First-principles data

[r2SCAN meta-GGA] RuAl in Pm-3m, #221, unsupported (110) film with a thickness of 0.63 nm, made, slab of 3 atomic layers, ordered O adlayer (7.9 atoms/nm²) on the top surface, 300 K, transport along [1-10] (remark: not checked against measurements; magnetic here, unlike the bulk, perhaps spuriously; functionals differ widely on its moments): ballistic conductance per unit width at E − E_F = -0.2 eV = 5.46 G₀/nm, ballistic conductance per unit width at E − E_F = -0.1 eV = 5.36 G₀/nm, ballistic conductance per unit width at E − E_F = +0.1 eV = 5.43 G₀/nm, ballistic conductance per unit width at E − E_F = +0.2 eV = 5.08 G₀/nm
[RPBE on rescaled r2SCAN geometries] Ru in P63/mmc, free-standing 1.07 nm thick (0001) film, 5 atomic layers, with 7.9 O atoms/nm² adsorbed in an ordered layer on the top face, 300 K, current along [11-20] (remark: not checked against measurements): ballistic conductance per unit width at E − E_F = -0.2 eV = 16.5 G₀/nm, ballistic conductance per unit width at E − E_F = -0.1 eV = 16.2 G₀/nm, ballistic conductance per unit width at E − E_F = +0.1 eV = 18.6 G₀/nm, ballistic conductance per unit width at E − E_F = +0.2 eV = 19.2 G₀/nm
[r2SCAN meta-GGA] Ir in Fm-3m, free-standing 0.68 nm thick (110) film, 5 atomic layers, with 9.5 H atoms/nm² adsorbed in an ordered layer on the top face, 300 K, current along [001] (remark: not checked against measurements; magnetic here, unlike the bulk, perhaps spuriously; functionals differ widely on its moments): G_ball/W = 9.83 G₀/nm, ballistic conductance per unit cross-sectional area = 1.12 ×10¹⁵ S/m², bulk-normalized ballistic conductance per area = 0.553, σ/σ_bulk (same constant τ) = 0.246, percentage of ballistic conductance carried by majority-spin electrons = 49 %, ballistic conductance ratio G/G_clean (same crystallographic direction) = 0.861
[r2SCAN meta-GGA] Cu in Fm-3m, #225, unsupported (111) film with a thickness of 1.24 nm, made, slab of 6 atomic layers, ordered F adlayer (9 atoms/nm²) on the top surface, 300 K, transport along [10-1] (remark: not checked against measurements): G_ball/W = 13.9 G₀/nm, ballistic conductance per unit cross-sectional area = 0.868 ×10¹⁵ S/m², bulk-normalized ballistic conductance per area = 0.739, σ/σ_bulk (same constant τ) = 0.562, ballistic conductance ratio G/G_clean (same crystallographic direction) = 0.719
[r2SCAN meta-GGA] NiSi2 in Fm-3m, #225, unsupported (111) film with a thickness of 1.24 nm, made, 12-atomic-layer slab, both surfaces Si-terminated, unrelaxed spacing of 0.78 Å to the subsurface Ni layer, ordered H adlayer (8 atoms/nm²) on the top surface, T = 300 K, transport along [1-21] (remark: not checked against measurements): ballistic conductance per unit width at E − E_F = -0.2 eV = 7.79 G₀/nm, ballistic conductance per unit width at E − E_F = -0.1 eV = 7.45 G₀/nm, ballistic conductance per unit width at E − E_F = +0.1 eV = 8.31 G₀/nm, ballistic conductance per unit width at E − E_F = +0.2 eV = 8.50 G₀/nm
[r2SCAN meta-GGA] TaN in P-6m2, #187, unsupported (10-10) film with a thickness of 1.78 nm, made, 14 atomic layers thick, inequivalent surfaces, Ta termination on top, current in the [1-210] direction at 300 K (remark: not checked against measurements): ballistic conductance per unit width at E − E_F = -0.2 eV = 9.69 G₀/nm, ballistic conductance per unit width at E − E_F = -0.1 eV = 10.2 G₀/nm, ballistic conductance per unit width at E − E_F = +0.1 eV = 8.65 G₀/nm, ballistic conductance per unit width at E − E_F = +0.2 eV = 7.29 G₀/nm
[r2SCAN meta-GGA] Rh in Fm-3m, free-standing 0.66 nm thick (111) film, 3 atomic layers, with 8 H atoms/nm² adsorbed in an ordered layer on the top face, 300 K, current along [1-21] (remark: not checked against measurements; magnetic here, unlike the bulk, perhaps spuriously; functionals differ widely on its moments): ballistic conductance per unit width at E − E_F = -0.2 eV = 15.5 G₀/nm, ballistic conductance per unit width at E − E_F = -0.1 eV = 15.4 G₀/nm, ballistic conductance per unit width at E − E_F = +0.1 eV = 14.8 G₀/nm, ballistic conductance per unit width at E − E_F = +0.2 eV = 14.8 G₀/nm
[PBEsol on rescaled r2SCAN geometries] PtAl in P213, #198, unsupported (100) film with a thickness of 1.46 nm, made, thickness: 12 atomic layers, termination on both faces: Al/Pt cut 0.92 Å above the next Al/Pt layer, temperature: 300 K, current direction: less conductive in-plane <100> (remark: not checked against measurements): ballistic conductance per unit width at E − E_F = -0.2 eV = 4.68 G₀/nm, ballistic conductance per unit width at E − E_F = -0.1 eV = 5.11 G₀/nm, ballistic conductance per unit width at E − E_F = +0.1 eV = 5.09 G₀/nm, ballistic conductance per unit width at E − E_F = +0.2 eV = 6.03 G₀/nm
[PBEsol on rescaled r2SCAN geometries] Os in P63/mmc, #194, unsupported (0001) film with a thickness of 1.51 nm, made, 7 atomic layers thick, [11-20] transport direction, T = 300 K (remark: not checked against measurements): ballistic conductance per unit width at E − E_F = -0.2 eV = 25.4 G₀/nm, ballistic conductance per unit width at E − E_F = -0.1 eV = 25.6 G₀/nm, ballistic conductance per unit width at E − E_F = +0.1 eV = 27.7 G₀/nm, ballistic conductance per unit width at E − E_F = +0.2 eV = 27.6 G₀/nm
[r2SCAN meta-GGA] CuAl2 in I4/mcm, free-standing 1.12 nm thick (101) film, 18 atomic layers, both faces Al-terminated and cut 0.34 Å above the next Cu layer, 300 K, current along [1-1-1] (remark: not checked against measurements; partly reconstructed from the ideal cut): G_ball/W = 7.86 G₀/nm, ballistic conductance per unit cross-sectional area = 0.542 ×10¹⁵ S/m², bulk-normalized ballistic conductance per area = 0.568, σ/σ_bulk (same constant τ) = 0.399
[PBEsol on rescaled r2SCAN geometries] NiSi in Pnma, #62, unsupported (100) film with a thickness of 0.77 nm, made, 12-atomic-layer slab, both surfaces Si-terminated, unrelaxed spacing of 0.87 Å to the subsurface Ni layer, ordered Cl adlayer (5.4 atoms/nm²) on the top surface, T = 300 K, transport along [001] (remark: not checked against measurements): ballistic conductance per unit width at E − E_F = -0.2 eV = 3.65 G₀/nm, ballistic conductance per unit width at E − E_F = -0.1 eV = 3.43 G₀/nm, ballistic conductance per unit width at E − E_F = +0.1 eV = 3.74 G₀/nm, ballistic conductance per unit width at E − E_F = +0.2 eV = 3.54 G₀/nm
[RPBE on rescaled r2SCAN geometries] NbP in I41md, #109, unsupported (112) film with a thickness of 1.09 nm, made, 10 atomic layers thick, inequivalent surfaces, Nb termination on top, current in the [11-1] direction at 300 K (remark: not checked against measurements; functionals differ widely on its moments): G_ball/W = 2.30 G₀/nm, ballistic conductance per unit cross-sectional area = 0.162 ×10¹⁵ S/m², bulk-normalized ballistic conductance per area = 4.39, σ/σ_bulk (same constant τ) = 2.39
[r2SCAN meta-GGA] TiSi2 in Fddd, #70, unsupported (001) film with a thickness of 1.7 nm, made, lattice parameters ordered a < b < c, thickness 8 atomic layers, top face covered with an ordered layer of adsorbed oxygen at 5.1 atoms/nm², [1-10] transport at 300 K (remark: not checked against measurements): ballistic conductance per unit width at E − E_F = -0.2 eV = 11.1 G₀/nm, ballistic conductance per unit width at E − E_F = -0.1 eV = 10.3 G₀/nm, ballistic conductance per unit width at E − E_F = +0.1 eV = 9.49 G₀/nm, ballistic conductance per unit width at E − E_F = +0.2 eV = 9.77 G₀/nm
[RPBE on rescaled r2SCAN geometries] CoSi2 in Fm-3m, #225, unsupported (111) film with a thickness of 0.61 nm, made, 6-atomic-layer slab, both surfaces Si-terminated, unrelaxed spacing of 0.77 Å to the subsurface Co layer, ordered H adlayer (8.2 atoms/nm²) on the top surface, T = 300 K, transport along [10-1] (remark: not checked against measurements): ballistic conductance per unit width at E − E_F = -0.2 eV = 6.01 G₀/nm, ballistic conductance per unit width at E − E_F = -0.1 eV = 5.23 G₀/nm, ballistic conductance per unit width at E − E_F = +0.1 eV = 4.04 G₀/nm, ballistic conductance per unit width at E − E_F = +0.2 eV = 3.97 G₀/nm
[RPBE on rescaled r2SCAN geometries] Al3Sc in Pm-3m, #221, unsupported (110) film with a thickness of 0.72 nm, made, 5 atomic planes, Al termination on each side, ordered Cl adsorption on the top surface at 4.2 atoms nm⁻², [001] transport at 300 K (remark: not checked against measurements): G_ball/W = 5.99 G₀/nm, ballistic conductance per unit cross-sectional area = 0.635 ×10¹⁵ S/m², bulk-normalized ballistic conductance per area = 1.11, σ/σ_bulk (same constant τ) = 0.814, ballistic conductance ratio G/G_clean (same crystallographic direction) = 0.819
[RPBE on rescaled r2SCAN geometries] Al in Fm-3m, #225, unsupported (100) film with a thickness of 1.79 nm, made, 9 atomic layers thick, [011] transport direction, T = 300 K (remark: not checked against measurements): ballistic conductance per unit width at E − E_F = -0.2 eV = 30.9 G₀/nm, ballistic conductance per unit width at E − E_F = -0.1 eV = 31.5 G₀/nm, ballistic conductance per unit width at E − E_F = +0.1 eV = 33.5 G₀/nm, ballistic conductance per unit width at E − E_F = +0.2 eV = 34.2 G₀/nm